DFT results

monoclinic W2Mo3S2Se8 (Cm), 2D sheet, 2 layers by rVV10 (remark: doubtful) → electron affinity 4.10 eV
cubic Ti3Cu2O(001) surface (P4_132), 6.6 Å film by PBEsol → near-Fermi-level density of states (DOS, window half-width ≈ 0.2 eV) 1.021 states/eV per atom
tetragonal TiNi9Sb2 (P4/mmm), neutral vacancy on the Ti sublattice, 48-atom cell by r²SCAN → average outward breathing displacement of the defect's nearest neighbours -0.039 Å, maximum host-atom displacement 0.078 Å
monoclinic Cs3RbCu2P2 (Pm), Si-on-P substitution (10-fold site), 1 in 8 by PBEsol → substitution energy 1.96 eV
tetragonal RuNi6Cu (P4/mmm) by r²SCAN → near-Fermi-level density of states (DOS, window half-width ≈ 0.4 eV) 0.967 states/eV per atom, spin polarisation in the vicinity of the Fermi level -38.30 %, maximum local spin moment 1.586 μ_B
monoclinic Sn3Ge4(100) surface (C2/m), 14.1 Å film, hydrogen-capped by PBEsol → near-Fermi-level density of states (DOS, window half-width ≈ 0.2 eV) 0.021 states/eV per atom, surface energy referenced to the bulk and molecular H2 0.409 J/m²
monoclinic La4AuBr5 (C2/m) by vdW-DF2 (remark: doubtful: it includes the strain energy of another functional's geometry) → ΔEf -1.72 eV per atom
SrIn2Bi (Pmmn), (100) surface, 7.3 Å film by HSE06 (remark: doubtful: it includes the strain energy of another functional's geometry) → surface energy γ 0.34 J/m²